Simulation summary

We ran r2SCAN+rVV10 on CoSc2AsI2 in P3m1 and found that its ρ is 5.26 g/cm^3, its ΔE vs. competing phases is 131 meV per atom and its cohesive energy (E_coh) is 4.35 eV atom⁻¹.

We ran r2SCAN meta-GGA on La2HfO5 in Pnma and found that its ρ is 6.79 g/cm^3, its ΔE vs. competing phases is 33 meV per atom and its cohesive energy (E_coh) is 7.33 eV atom⁻¹.

When K1 Se2 Ta1 in P6₃/mmc is calculated with r2SCAN+rVV10, the ρ is 7.04 g/cm^3 and the cohesive energy (E_coh) is 4.77 eV atom⁻¹.

We ran r2SCAN meta-GGA on silicon nitride in C2/m and found that its ρ is 2.75 g/cm^3, its ΔE vs. competing phases is 113 meV per atom and its cohesive energy (E_coh) is 5.91 eV atom⁻¹. In experiments on Si3N4 (hexagonal), the cohesive energy is 5.93 eV per atom (atomization energy from thermochemical data at 298 K). In experiments on Si3N4 (β, P63/m), the density is 3.19 g/cm³ (x-ray diffraction).

We ran r2SCAN+rVV10 on Cu1 F8 Nb1 in P-1 and found that its ρ is 4.00 g/cm^3, its ΔE vs. competing phases is 142 meV per atom and its cohesive energy (E_coh) is 4.35 eV atom⁻¹.

We ran r2SCAN meta-GGA on Ge6 Pa4 Re7 in Im-3m and found that its ρ is 14.84 g/cm^3, its ΔE vs. competing phases is -84 meV per atom, its cohesive energy (E_coh) is 6.41 eV atom⁻¹ and its total density of states (TDOS) at EF is 0.64 per eV per atom.

We ran r2SCAN+rVV10 on AgGaTeS in Cc and found that its ρ is 5.53 g/cm^3, its ΔE vs. competing phases is 27 meV per atom and its cohesive energy (E_coh) is 3.38 eV atom⁻¹.

When C16 Hf16 Sb8 Ta4 Tl1 in C2/m is calculated with r2SCAN+rVV10, the ρ is 10.71 g/cm^3, the ΔE vs. competing phases is 36 meV per atom, the cohesive energy (E_coh) is 7.26 eV atom⁻¹ and the total density of states (TDOS) at EF is 0.23 per eV per atom.

When Cs1 O12 Pb5 Sc1 in C2/m is calculated with r2SCAN+rVV10, the ρ is 7.65 g/cm^3, the ΔE vs. competing phases is 6 meV per atom and the cohesive energy (E_coh) is 4.36 eV atom⁻¹.

We ran r2SCAN+U on Cu15 Hg1 La1 O64 Sr39 in P1 and found that its ρ is 5.56 g/cm^3 and its ΔE vs. competing phases is 50 meV per atom.

When C3 N2 Os1 Re10 in P3m1 is calculated with r2SCAN meta-GGA, the ρ is 18.87 g/cm^3, the ΔE vs. competing phases is 19 meV per atom, the cohesive energy (E_coh) is 7.32 eV atom⁻¹ and the total density of states (TDOS) at EF is 0.32 per eV per atom.

When Cu1 Ni1 O4 V1 in Imma is calculated with r2SCAN+U, the ρ is 5.48 g/cm^3 and the ΔE vs. competing phases is 36 meV per atom.

When RbMgBO3 in C2/m is calculated with r2SCAN meta-GGA, the ρ is 2.98 g/cm^3, the ΔE vs. competing phases is 57 meV per atom and the cohesive energy (E_coh) is 5.41 eV atom⁻¹.

When P1 Se1 Si2 Ti2 in P2₁/m is calculated with r2SCAN meta-GGA, the ρ is 4.69 g/cm^3, the ΔE vs. competing phases is 93 meV per atom, the cohesive energy (E_coh) is 4.92 eV atom⁻¹ and the total density of states (TDOS) at EF is 0.29 per eV per atom.

When silver(III) oxide in Fdd2 is calculated with r2SCAN meta-GGA, the ρ is 7.00 g/cm^3, the ΔE vs. competing phases is 86 meV per atom and the cohesive energy (E_coh) is 2.90 eV atom⁻¹. In the lab, Ag2O3 (Fdd2) shows a density of 7.084 g/cm³.

When Heusler Co₂MnSn is calculated with r2SCAN meta-GGA, the ρ is 9.19 g/cm^3, the cohesive energy (E_coh) is 4.12 eV atom⁻¹ and the total density of states (TDOS) at EF is 0.38 per eV per atom.